Simulation summary

Cu3(SeO3)2F2 (C2/m) by r2SCAN+U+rVV10 => formation energy -1.05 eV/atom
RbEuIrH6 (F-43m) by r2SCAN => formation energy -0.57 eV/atom
Ag2GeSbSe4 (Pmn21) by r2SCAN+rVV10 => formation energy -0.16 eV/atom
pyrite-type CoTe2 by r2SCAN => formation energy -0.14 eV/atom; vs experimental value: CoTe2 (Pnnm): formation enthalpy -19.5 kcal/mol (measured at 603-723 K, corrected to 298 K with estimated heat capacity change, emf cell)
Y3CuAl3Si2 (P-62m) by r2SCAN => formation energy -0.68 eV/atom
ZnCrSi4O10 (P4/ncc) by r2SCAN+U => formation energy -2.75 eV/atom
ordered W0.75Mo0.25B (Imm2) by r2SCAN => formation energy -0.42 eV/atom
NbPd6Ag (P4/mmm) by r2SCAN => formation energy -0.30 eV/atom
KSiBO4 (P31c) by r2SCAN => formation energy -2.72 eV/atom
ordered W0.375Mo0.625 (Amm2) by r2SCAN => formation energy 0.00 eV/atom
NaU3O5S3 (P-62m) by r2SCAN => formation energy -2.73 eV/atom
MgMnSnS4 (Imma) by r2SCAN => formation energy -0.97 eV/atom
Cr3B7O13Cl (F-43c) by r2SCAN+U => formation energy -2.48 eV/atom
LuHfF7 (P21) by r2SCAN => formation energy -4.21 eV/atom
Ba4AsSBr2 (P2/m) by r2SCAN+rVV10 => formation energy -2.05 eV/atom
CuAl(SO4)2Cl·14H2O (P-1) by r2SCAN+U+rVV10 => formation energy -1.26 eV/atom